First-principles data

According to rev-vdW-DF2, an ordered monolayer of the thiol C8H18S (R-SH → RS* + ½ H2, R = octyl) on bare Al(111) (3.63 molecules per nm², 1 per cell) (remark: this kind of calculation missed its lab check; such changes were mostly too negative; a thicker slab binds a little more weakly) has a change in work function on coating of -0.86 eV.
At the rev-vdW-DF2 level, an ordered monolayer of the carboxylic acid C12H25NO2 (R-COOH → RCOO* + ½ H2, R = 11-aminoundecyl) on bare Ta(110) (4.35 molecules per nm², 1 per cell) (remark: this kind of calculation missed its lab check; such changes were mostly too negative; a carboxylate has bent over, and binds through its carbon too) shows a change in work function on coating of -2.38 eV.
At the optB88-vdW on rev-vdW-DF2 geometries level, an ordered monolayer of the carboxylic acid C13H26O2 (R-COOH → RCOO* + H*, R = dodecyl, H* on a surface anion) on pristine m-ZrO$_{2}$(001) (3.73 molecules/nm², 1 per cell) (remark: this kind of calculation missed its lab check; such changes were mostly too negative; the surface may rebuild to a lower form; includes a rearrangement of the surface) shows a change in work function on coating (the step in the vacuum level, with no band bending) of -1.49 eV.
At the optB88-vdW on rev-vdW-DF2 geometries level, an ordered monolayer of the phosphonic acid C10H6F17O3P (R-PO(OH)2 → RPO3H* + ½ H2, R = 1H,1H,2H,2H-perfluorodecyl) on bare Pt(111) (2.5 molecules per nm², 1 per cell) (remark: this kind of calculation missed its lab check; such changes were mostly too negative; noisy by about 0.05 eV) shows a change in work function on coating of -0.11 eV.
At the optB88-vdW on rev-vdW-DF2 geometries level, an ordered monolayer of the alkyne C8H6 (R-C≡CH → RCC* + ½ H2, R = phenyl) on adsorbate-free Rh(111) surface (4.6 molecules/nm², 2 per cell) (remark: this kind of calculation missed its lab check; such changes were mostly too negative; noisy by about 0.05 eV) shows a change in work function on coating of -1.58 eV.
According to r²SCAN+rVV10 on rev-vdW-DF2 geometries, an ordered monolayer of the carboxylic acid C7H6O2 (R-COOH → RCOO* + H*, R = phenyl, H* on a surface anion) on bare tetragonal SrTiO3(001), SrO-ended (4.95 molecules/nm², 3 per cell) (remark: this kind of calculation missed its lab check; such changes were mostly too negative) has a change in work function on coating (the step in the vacuum level, with no band bending) of 1.80 eV.